With vdW-DF2, we obtain for (3-aminopropyl)triethoxysilane adsorbed on bare W(110) (associative (non-dissociative) adsorption at 0.67 nm⁻²) a shortest bond from adsorbate N to surface W of 2.44 Å.